## amorphous HfO2 surface with an OH density of 6.7 nm⁻², dichlorobis(cyclopentadienyl)hafnium adsorbed on a full inhibitor layer of aniline (bound by aniline + OH* → C6H6N* + H2O; 4.2 per nm²), supercell area 1.19 nm², p_gas = 10 Pa
transition-state theory on r2SCAN+rVV10 results
remark: not checked against measurements; one patch of a glass that a learned potential made; with estimated vibrations
log₁₀ of the equilibrium fractional surface coverage of the undissociated molecule at 250 °C, reactions excluded: -7.6